At the SevenNet-0+D3(BJ) (machine-learned potential) level, an I atom occupying a Se lattice site (I_Se) (next to 3 Mg and 1 Zn) in MgZn₅S₄Se₂ [P3m1] (1 in every 6 substituted) shows a ΔE_sub of 0.4 eV.